| Formula | Symmetry | Case | Method | Remark | Result | observed |
|---|---|---|---|---|---|---|
| pyrophanite (MnTiO$_{3}$) | R$\bar{3}$, rhombohedral | uniaxial [0001] strain of +1% | PBEsol | - | length of lattice vector a 5.076 Å; c-axis lattice parameter 14.28 Å; mass density 4.716 g/cc; nearest-neighbor distance averaged over all atoms 1.926 Å; shortest Mn–neighbor distance in the first coordination shell 2.070 Å; longest Mn bond length in the first coordination shell 2.218 Å | unstrained MnTiO3 (R-3): density 4.54 g/cm³ (298 K); unstrained MnTiO3 (pyrophanite, ilmenite type, R-3): a = 5.155, c = 14.18 Å (298 K, X-ray diffraction) |
| MgCdW$_{2}$O$_{8}$ | P2, monoclinic | uniaxial [001] strain of +2.4% | PBE | - | V/N 12 A^3/atom | - |
| GeSb$_{2}$STe$_{3}$ | Imm2, orthorhombic | - | SevenNet-0 (machine-learned potential) | without LO-TO splitting | highest optical phonon frequency at Γ 200 cm⁻¹ | - |
| ordered Si$_{0.5}$Ge$_{0.5}$ | Pm, monoclinic | - | GFN1-xTB (tight binding) | - | V/N 23 A^3/atom | - |
| BiSbSe$_{3}$ | Cc, monoclinic | (100) in-plane biaxial strain of +2%, no out-of-plane cell relaxation | PBE | - | average electron effective mass 0.25 mₑ | - |
| InGeSbTe$_{4}$ | I$\bar{4}$m2, tetragonal | - | PBE | - | heat of formation -0.1 eV per atom | - |
| ordered In$_{0.75}$Ga$_{0.25}$P | P$\bar{4}$3m, cubic | - | PBEsol+D3(BJ) | - | modulus of rigidity (Hill average) 35.62 GPa; VRH Young's modulus 92.02 GPa; elastic stiffness constant C$_{11}$ 104.8 GPa; elastic stiffness constant C$_{12}$ 58.07 GPa; elastic stiffness constant C$_{44}$ 47.27 GPa | - |
| ordered SnSe$_{0.25}$Te$_{0.75}$ | P4/mmm, tetragonal | - | PBE | - | B$_{0}$ 43 GPa | - |